First-principles data

crystal  space group  system  theory  remark  result  experiment
Ba2PdO3  Immm, No. 71  (100) facet, 9.7-Å-thick slab  DFT (PBEsol)  -  N(E) within ~0.2 eV of E_F 0.281 states/eV per atom  -
Al4PAs3  Amm2, No. 38  neutral P-on-As antisite (P(As)) (site 2 of 2), periodic cell with 64 atoms  DFT (PBEsol)  -  average outward relaxation of the first-neighbor shell around the defect -0.063 angstrom; displacement d_max of the most displaced host atom 0.063 angstrom  -
MoSSe  -  N-on-S substitution (N(S)) in a sheet, biaxially strained in plane by +1%, doped at 1 in 12  DFT (PBEsol)  doubtful  ionisation energy 4.9 eV  -
vacancy-ordered double perovskite Cs2SnI6  -  (111) facet, 20.0-Å-thick slab  DFT (PBEsol)  -  E_surf 0.1 J/m2  -
Mg2CdZnS4  R3m, No. 160  Sb-on-S substitution (Sb(S)) (next to 1 Mg and 3 Zn), on 1 of 16 sublattice sites  WC  doubtful: the moment doesn't fit the electron count, so bands are partly filled on this k-mesh  net spin magnetisation per cell 0.557 Bohr magnetons; largest on-site spin moment 0.259 Bohr magnetons  -
Ti2SiGe  C2/m, No. 12  -  rSCAN  -  N(E) within ~0.4 eV of E_F 0.571 states/eV per atom  -
Hf2Au  I4/mmm  (001) surface, 5.8 Å film  PW91  doubtful: it includes the strain energy of another functional's geometry  E_surf 2.7 J/m2  -
eta-AuSn4  Ccce, No. 68  (110) facet, 8.7-Å-thick slab  DFT (PBEsol)  doubtful  N(E) within ~0.2 eV of E_F 0.475 states/eV per atom  -
B8 MgTe  -  (10-10) facet, 14.5-Å-thick slab  DFT (PBEsol)  -  electron affinity χ 4.4 eV  -
SnSi2Ge3  P3m1, No. 156  Bi-on-Sn substitution (Bi(Sn)), on 1 of 4 sublattice sites  DFT (PBEsol)  -  lattice constant a 4.062 angstrom; lattice constant c 10.02 angstrom; mean distance between the dopant and its 4 nearest neighbours 2.707 angstrom; relative change in volume per atom 1.295 %  -
Ru3Ir  Imm2, No. 44  (100) facet, 5.4-Å-thick slab  DFT (PBE)  -  N(E) within ~0.2 eV of E_F 1.496 states/eV per atom  -
NaZnH3  Pm-3m, No. 221  -  WC  -  volume per atom 10 Å³/atom  -
CoPdTe4  P2/m, No. 10  -  RPBE  -  N(E) within ~0.4 eV of E_F 0.431 states/eV per atom  -
Al3GaP4  P-43m  -  DFT (r2SCAN)  -  volume per atom 20 Å³/atom  -
CoAg  R-3m, No. 166  (11-20) facet, 5.3-Å-thick slab  DFT (PBEsol)  -  workfunction 4.4 eV  -
stishovite (SiO2)  -  (100) facet, 10.6-Å-thick slab  MS2  -  ionisation energy 8.9 eV  SiO2 (amorphous): ionisation energy 9.4 eV
CsTlSnCl6  F-43m, No. 216  -  DFT (r2SCAN)  -  calculated electronic band gap 3.1 eV  -
W5Mo3  C2/m, No. 12  Re-on-Mo substitution (Re(Mo)) (next to 4 Mo and 4 W), 16.7% Re doping  DFT (PBEsol)  -  N(E) within ~0.4 eV of E_F 0.557 states/eV per atom  -
W2MoN3  Amm2, No. 38  neutral Mo-on-W antisite (Mo(W)) (site 2 of 2), periodic cell with 30 atoms  DFT (PBEsol)  -  N(E) within ~0.4 eV of E_F 0.527 states/eV per atom  -
3R-NbS2  R3m  sheet, 1 layer  PBE+D3(BJ)  -  workfunction 6.1 eV  -
Fe3Co  Pmma, No. 51  (100) facet, 5.9-Å-thick slab  EAM (force field)  -  E_surf 1.6 J/m2  -
Ca3Ag3AsP2  P3, No. 143  neutral vacancy on the P sublattice (V(P)) (next to 3 Ag and 6 Ca), periodic cell with 27 atoms  DFT (r2SCAN)  -  average outward relaxation of the first-neighbor shell around the defect 0.007 angstrom; displacement d_max of the most displaced host atom 0.050 angstrom  -
rhombohedral Sb2Se3  -  2D form, 3 layers thick  PBE+D4  -  electron affinity χ 4.9 eV  Sb2Se3 (Pnma): electron affinity 4.15 eV
CsNaCl2  R-3m, No. 166  (11-20) facet, 4.4-Å-thick slab  SCAN  -  ionisation energy 6.2 eV  -